First-principles data

formula & symmetry & method & remark & ΔEf [eV/atom] & experimental value \\
\hline
AuAlSe₂ & R3̄m, no. 166 & SCAN & doubtful: it includes the strain energy of another functional's geometry & -0.60 & - \\
V₃B₂ & P4/mbm, no. 127 & r²SCAN+D3(BJ)+SOC & - & -0.82 & formation enthalpy = -303.76 kJ/mol (298 K) \\
IrAg₅ & Cmmm, no. 65 & HSE06 hybrid DFT & - & 0.30 & - \\
HfIrAuSn & I4̄m2, no. 119 & DFT (PBEsol) & - & -0.41 & - \\
ordered Cs₀.₅Rb₀.₅LiTe & P4mm, no. 99 & r2SCAN meta-GGA & - & -1.26 & - \\
ordered Ba₀.₅Sr₀.₅Fe₂PAs & Amm2, no. 38 & PET-OMat-S (machine-learned potential) & - & -0.67 & - \\
CdSnAsSb & Cc, no. 9 & rVV10 & - & -0.05 & - \\
Zn2Hg2SeTe3 & P3m1 & rev-vdW-DF2 & doubtful: it includes the strain energy of another functional's geometry & -0.24 & - \\